- InAlRh₂ (R3̄m), 2 + 2 superlattice: DFT (r2SCAN) theoretical band gap 0.00 eV
- GaIr₂Ge (P2₁/c), 2 + 2 superlattice: DFT (r2SCAN) theoretical band gap 0.00 eV
- Ga2SbAs (P3m1), 4 + 4 superlattice: hybrid DFT (HSE06) theoretical band gap 0.00 eV [observed: GaAs0.5Sb0.5 (alloy, F-43m): band gap = 0.81 eV]
- In₂AgCuAu₈ (Pmmm), 1 + 1 superlattice: HSE12s theoretical band gap 0.00 eV
- D019 SnTi₃ (P6₃/mmc): hybrid DFT (HSE06) theoretical band gap 0.00 eV
- B2 PdAl (Pm-3m): MS2 theoretical band gap 0.00 eV
- CaSrO₂ (P3̄m1), 3 + 3 superlattice: evGW0@PBEsol theoretical band gap 5.50 eV
- PdTeSe (P3m1), 1 + 1 superlattice: optB88-vdW theoretical band gap 0.00 eV
- AgLi₃H₄Se₂S₂ (P1), 1 + 1 superlattice: rSCAN theoretical band gap 2.92 eV
- CuYMgAsP (P3m1), 1 + 1 superlattice: DFT (PBEsol) theoretical band gap 0.24 eV
- GaInHgS₄ (I4̄), 1 + 1 superlattice: HSE06@PBE theoretical band gap 2.32 eV [observed: GaInHgS4 (hexagonal): band gap = 2.3 eV]
- Ni: TM theoretical band gap 0.00 eV [observed: band gap = 0 eV (a metal, no gap)]
- CuRuMg₂ (P4/mmm): hybrid DFT (HSE06) theoretical band gap 0.00 eV
- TiZrHf₂N₂ (Pm), 1 + 1 superlattice: hybrid DFT (HSE06) theoretical band gap 0.00 eV
- Sc₄As₂BiSb (R3̄m), 1 + 1 superlattice: hybrid DFT (HSE06) theoretical band gap 0.00 eV
- BiCu₂Ba₂As (P6̄m2), 1 + 1 superlattice: HSE03 theoretical band gap 0.00 eV
- zircon VGdO₄: DFT (PBEsol) theoretical band gap 2.92 eV
- NbAsP (P2/c), 2 + 2 superlattice: hybrid DFT (HSE06) theoretical band gap 0.00 eV
- MoWPt4Co2 (Amm2), 1 + 1 superlattice: DFT (PBEsol) theoretical band gap 0.00 eV
- BiAgSrS₃ (P2₁/m): GW (G0W0@r2SCAN) theoretical band gap 1.88 eV
- IrFe₃Ti₄ (P4/mmm): PBEsol+DMFT theoretical band gap 0.00 eV
- In₂Ru₄WTa (P3̄m1), 3 + 3 superlattice: DFT (PBEsol) theoretical band gap 0.00 eV
- Mn₂La (Fd3̄m): PBEsol+DMFT (remark: not the ground state) theoretical band gap 0.00 eV
- B1 PbSe: GW (G0W0@r2SCAN) theoretical band gap 0.74 eV [observed: band gap = 0.27 eV (halite)]
- GaAlN₂ (P3m1), 1 + 1 superlattice: DD-RSH-CAM theoretical band gap 4.91 eV
- Ti₃Hf₃Te₄Se₂ (R32), 1 + 1 superlattice: hybrid DFT (HSE06) theoretical band gap 0.00 eV
- Ag₂Mg₃Ba (P6/mmm): hybrid DFT (HSE06) theoretical band gap 0.00 eV
- GaAlAu₂Ba (Pmm2), 1 + 1 superlattice: WC theoretical band gap 0.00 eV
- Cu₃AsS₄ (P4̄3m): DFT (PBEsol) theoretical band gap 0.00 eV [observed: Cu3AsS4 (phase not stated): band gap = 1.24 eV (298 K)]
- Pd₂IrFeLa₂Sb₄ (P4mm), 1 + 1 superlattice: WC theoretical band gap 0.00 eV
- In₂SeS, isolated sheet, two layers, turned 180°, S over Se: r2SCAN+D3(BJ) theoretical band gap 1.77 eV
- TiKO₃ (C2/m): hybrid DFT (HSE06) theoretical band gap 3.37 eV